Computed values

## CrMoSi3C5 (R3m)
HSE06 hybrid DFT results
net magnetization: 0.21 μB/atom

## alpha-bismuth ferrite, (10-10) biaxial strain, ε = +1%
HSE06 hybrid DFT results
net magnetization: 0.00 μB/atom
experiment: BiFeO3 (perovskite): saturation moment per atom = 0.01 μB (in a saturating field, 5 K, weak ferromagnetism of canted antiferromagnet, epitaxial film, SQUID magnetometry)

## CuSiTe3 (R-3)
rVV10 results
formation energy: 0.05 eV per atom

## Ga4PSb3 (Cm)
DFT (PBEsol) results
DOS within ~0.2 eV of E_F: 0.040 states/eV per atom